Task: estimate the MACE-MPA-0 (machine-learned potential) result for the (110) surface of rock-salt SrTe [Fm-3m] (7.1 Å film).
Answer: γ_surf 0.63 J m-2

Q: What does DFT-LDA give for an α-V2O5(010) slab (5.8 Å film)?
A: The γ_surf is 0.92 J m-2.

Q: What does r²SCAN give for a GaAl2(001) slab [Immm, #71] (8.7 Å film) (remark: doubtful: it includes the strain energy of another functional's geometry)?
A: The γ_surf is 0.99 J m-2.

Q: What does GGA-PBEsol give for a FeB-type HfSi(010) slab (7.5 Å film)?
A: The γ_surf is 2.10 J m-2.

Task: estimate the GGA-PBEsol result for a NiAs-type NiSb(11-20) slab (7.8 Å film).
Answer: γ_surf 1.14 J m-2

Q: What does rSCAN give for the (010) surface of TaVO5 [P21/m] (7.4 Å film) (remark: doubtful: it includes the strain energy of another functional's geometry)?
A: The γ_surf is 0.63 J m-2.

Q: What does GGA-PBE give for a SnGeO4(010) slab [Cmmm, #65] (6.6 Å film)?
A: The γ_surf is 0.81 J m-2.

Q: What does GGA-PBE give for a vacancy-ordered double perovskite Rb2WCl6(111) slab (17.0 Å film) (remark: doubtful: it includes the strain energy of another functional's geometry)?
A: The γ_surf is 0.10 J m-2.

Task: estimate the r2SCAN+rVV10 result for a NiCu4(001) slab [C2/m, #12] (5.4 Å film) (remark: doubtful: it includes the strain energy of another functional's geometry).
Answer: γ_surf 2.07 J m-2

Task: estimate the MACE-MPA-0 (machine-learned potential) result for an YSc4N5(001) slab [I4/m, #87] (6.8 Å film).
Answer: γ_surf 1.23 J m-2

Task: estimate the GGA-PBEsol result for a NaYS2(11-20) slab [R-3m, #166] (7.9 Å film).
Answer: γ_surf 0.87 J m-2

Task: estimate the DFT-LDA result for the (111) surface of cuprite-type Ag2O [Pn-3m] (5.4 Å film).
Answer: γ_surf 0.76 J m-2

Q: What does PET-OMat-S (machine-learned potential) give for a B3SbAs2(010) slab [Imm2, #44] (5.2 Å film)?
A: The γ_surf is 1.47 J m-2.

Q: What does optB86b-vdW give for an YNbO4(100) slab [P21, #4] (15.3 Å film) (remark: doubtful: it includes the strain energy of another functional's geometry)?
A: The γ_surf is 1.32 J m-2.

Q: What does PET-MAD-S 1.6+D3(BJ) (machine-learned potential) give for a Sr2CaF6(11-20) slab [P-3m1, #164] (5.9 Å film)?
A: The γ_surf is 0.79 J m-2.

Q: What does SevenNet-l3i5 (machine-learned potential) give for an InAlO3(11-20) slab [R3c, #161] (5.1 Å film)?
A: The γ_surf is 1.09 J m-2.

Task: estimate the PET-OMAD-S (machine-learned potential) result for a BaCd2P2(11-20) slab [P-3m1, #164] (8.9 Å film).
Answer: γ_surf 0.64 J m-2

Q: What does MEAM (force field) give for a MnFe2Ni9(0001) slab [P-3m1, #164] (18.2 Å film)?
A: The γ_surf is 1.82 J m-2.

Task: estimate the GGA-PBEsol result for an Al5PAs3Sb(11-20) slab [R3m, #160] (4.0 Å film).
Answer: γ_surf 0.62 J m-2

Task: estimate the PET-MAD-S 1.6 (machine-learned potential) result for a B32 LiCd(111) slab (11.6 Å film).
Answer: γ_surf 0.69 J m-2

Q: What does PET-MAD-S 1.6 (machine-learned potential) give for a MgZr2TiBi2(100) slab [Immm, #71] (4.2 Å film)?
A: The γ_surf is 1.08 J m-2.

Task: estimate the GGA-PBE result for a Si2CGe(010) slab [Cm, #8] (3.5 Å film) (remark: doubtful: it includes the strain energy of another functional's geometry).
Answer: γ_surf 0.55 J m-2

Q: What does DFT-LDA give for a PtNiAl2(100) slab [I4/mmm, #139] (10.4 Å film) (remark: doubtful: it includes the strain energy of another functional's geometry)?
A: The γ_surf is 1.78 J m-2.

Q: What does GGA-PBEsol give for an In2PAs(110) slab [I-42d, #122] (4.3 Å film) (remark: doubtful: it includes the strain energy of another functional's geometry)?
A: The γ_surf is 0.49 J m-2.

Q: What does PET-OMat-S (machine-learned potential) give for a CoAg2Sn2(11-20) slab [P-6m2, #187] (6.6 Å film)?
A: The γ_surf is 0.81 J m-2.

Q: What does PET-MAD-S 1.6+D3(BJ) (machine-learned potential) give for a zinc-blende AlAs(110) slab [F-43m, #216] (10.1 Å film)?
A: The γ_surf is 1.00 J m-2.

Q: What does PBE+U give for a 2H delafossite CuGaO2(11-20) slab (5.9 Å film) (remark: doubtful: it includes the strain energy of another functional's geometry)?
A: The γ_surf is 0.95 J m-2.

Task: estimate the DFT-LDA result for a CoCuAl2(100) slab [Pmn21, #31] (8.3 Å film) (remark: doubtful: it includes the strain energy of another functional's geometry).
Answer: γ_surf 1.89 J m-2

Task: estimate the GGA-PBEsol result for the (11-20) surface of Sn2PbSi [R3m] (4.5 Å film).
Answer: γ_surf 0.54 J m-2

Q: What does GGA-PBEsol give for a Mo3WSi8(010) slab [Immm, #71] (11.8 Å film) (remark: doubtful: it includes the strain energy of another functional's geometry)?
A: The γ_surf is 2.64 J m-2.

Task: estimate the GGA-PBE result for a Ta3CN2(010) slab [Imm2, #44] (4.5 Å film) (remark: doubtful: it includes the strain energy of another functional's geometry).
Answer: γ_surf 3.57 J m-2

Q: What does optB86b-vdW give for a MoWSi4(100) slab [Cmmm, #65] (9.0 Å film) (remark: doubtful: it includes the strain energy of another functional's geometry)?
A: The γ_surf is 2.54 J m-2.